We ran rVV10 on a 2D form of Ta2W3S10 (space group Cm) (number of layers: 2) and found that its work function is 5.90 eV.